1. MgCl2(10-14), ligand transfer Cl* + Zn(C2H5)2 → C2H5* + ZnCl(C2H5), which hands C2H5 to a top Mg atom (originally bonded to 5 Cl), surface unit cell of 1.56 nm²: r2SCAN+rVV10 (remark: the product has a lower form) length of the new C-Mg bond in the product 2.11 Å